First-principles data

r²SCAN+rVV10 predicts that R-3m KLaTe2(01-12) on Fd-3m Ge(100) has a work of separation of 1.03 J/m², a shortest distance across of 2.61 Å and an interface dipole of 0.105 eV.
r²SCAN+rVV10 predicts that P42/mnm TaO2(110) on I4/mmm Y2BiO2(101) has a work of separation of 2.14 J/m², a shortest distance across of 1.93 Å and a contact potential of 1.92 eV.
r²SCAN+rVV10 gives Fm-3m Ag(111) on C2/m NbTe2(20-1) a work of separation of 1.01 J/m², a shortest distance across of 2.80 Å and a contact potential of -0.357 eV.
r²SCAN+rVV10 gives the Al (001)/AlF3 (01−12) (rhombohedral trifluoride structure) interface (remark: this method failed a lab check: a work of adhesion's change between two substrates) a work of separation of 0.380 J/m², a work of adhesion (at most twice the metal's surface energy) of 0.380 J/m² and a contact angle of 133 degrees.
r²SCAN+rVV10 predicts that Sr2Si (001) grown on Ta3N5 (001) has a work of separation of 1.90 J/m², a shortest distance across of 1.91 Å and an interface dipole of -0.685 eV.
r²SCAN+rVV10 predicts that GeSe (001) grown on Ga2Se3 (010) has a work of separation of 0.435 J/m², a shortest distance across of 2.57 Å and an interface dipole of -0.394 eV.
r²SCAN+rVV10 gives P21/m V2O5(001) on Pmn21 Ag3PS4(110) a work of separation of 0.257 J/m², a shortest distance across of 2.43 Å and an interface dipole of 1.52 eV.
r²SCAN+rVV10 gives RbDyS2 (0001) grown on trigonal La2O3 (0001) a work of separation of 0.203 J/m², a shortest distance across of 3.53 Å and an interface dipole of -0.343 eV.
r²SCAN+rVV10 predicts that Mg2Si (111) grown on YOF (0001) has a work of separation of 0.436 J/m², a shortest distance across of 2.13 Å and an interface dipole of 1.13 eV.
r²SCAN+rVV10 gives GdSb (100) grown on YVO4 (110) (remark: this method failed a lab check: work of separation) a work of separation of 0.870 J/m².
r²SCAN+rVV10 gives Cu2MgSiS4 (010) grown on Ca2Si (001) a work of separation of 1.05 J/m², a shortest distance across of 2.18 Å and an interface dipole of 1.59 eV.
r²SCAN+rVV10 gives ScPtSb (110) grown on PbSe (110) a work of separation of 1.62 J/m², a shortest distance across of 2.70 Å and an interface dipole of 0.376 eV.